the reaction CH3N(CH)CH2CH2N(CH3)CH3* → CH3N(C)CH2CH2N(CH3)CH3* + H* on Al/Ni-terminated NiAl(110) | r²SCAN+rVV10//rev-vdW-DF2 (remark: the same calculation in rev-vdW-DF2 missed its lab check) | Ea from the adsorbed reactant 0.72 eV
hydroxylated anatase TiO2(001), with 4.7 terminal OH per nm², Ti atom (in C6H18N3Ti; bonded to 3 N, and to O of the surface) of the adsorbed product of the step O-H* + Ti(NMe2)4 → O-Ti(NMe2)3* + HNMe2, coverage 0.78 per nm² | HSE06 ΔSCF on r²SCAN+rVV10 geometries (remark: its lab check passed, but had no case like this; the real surface's full reconstruction is left out; its calibration, in a metal, may not carry over; the product may have lower forms; less sure for a transition metal in a compound) | titanium 2p3/2 ionisation energy referred to the adsorbate-free surface's vacuum level after calibration against a single measured line 460.99 eV
SrAu5 (P6/mmm), relaxed using the r2SCAN functional | HSE06 + Boltzmann transport with a constant relaxation time (remark: the same calculation in r2SCAN missed its lab check on Hall coefficients for a constant mean free path) | ordinary low-field Hall coefficient RH for B ∥ a at 295 K (negative for electrons) -0.395 ×10⁻¹⁰ m³/C | weak-field ordinary Hall constant at 295 K for a c-axis field (positive if hole-like) -2.23 ×10⁻¹⁰ m³/C | orientation-averaged normal Hall coefficient at 295 K (low field, negative for n-type conduction) -1.01 ×10⁻¹⁰ m³/C
gaseous TeMe(NCO), name: (isocyanato)(methyl)tellurium | ωB97X-D3(BJ) | distance from central Te to ligand C 2.112 angstrom | Te–N separation 2.014 angstrom | carbon–tellurium–nitrogen angle 92 degrees
C2H6* → 2 CH3* on Ni(111) | harmonic transition-state theory on r²SCAN+rVV10//rev-vdW-DF2 (remark: the same calculation in rev-vdW-DF2 missed its lab check on barriers) | log10(kf/s⁻¹) at 200 °C -11.3 | log10(kf/s⁻¹) at 300 °C -7.3 | log10(kf/s⁻¹) at 400 °C -4.6 | log10 of the reverse rate constant in s⁻¹ at 300 °C, per site at unit coverages -7.8 | log10 of the fraction of gas-phase collisions with the surface that lead to reaction at 300 °C -18.8
the reaction Ti(NH)F4* → Ti(HF)NF3* on N/Ti-terminated TiN(100) | r²SCAN+rVV10//rev-vdW-DF2 (remark: this method puts whole depositions too far uphill) | reaction energy relative to isolated adsorbed species, without coadsorbate interactions 1.71 eV
amorphous In-Ga-Zn oxide (In:Ga:Zn = 2:3:1), O atom (neighbours Ga at 1.94 Å (which has 6 O), Ga at 1.97 Å (5 O), In at 2.06 Å (5 O); 2.81 Å from the defect) at an O vacancy (charge 0; the missing O was bonded to 2 In and 1 Ga; nearest metals In at 2.2 Å, In at 2.3 Å, Ga at 2.9 Å, In at 3.0 Å and Zn at 3.4 Å) | DFT (r2SCAN) (remark: such values missed their lab check; a learned potential made the glass; it may ionize in a larger cell) | ¹⁷O quadrupole coupling C_Q (eQV_zz/h) 4.30 MHz | electric-field-gradient (EFG) asymmetry η 0.31
otherwise clean GaN(10-10), reaction Ga(CH3)2* → GaCH3* + CH3* (decomposition of an adsorbed fragment; the group's CH3 moves to a surface Ga atom that is three or more bonds from its site, and its Ga atom bonds to a surface N atom that is two bonds from its site) at two bonded surface atoms (Ga-H and N-Ga(CH3)2), 1.32 nm² cell | RPBE//r²SCAN+rVV10 (remark: not checked against measurements) | ΔE_rxn -0.21 eV | ΔEr to the product at the lowest-energy site found -0.38 eV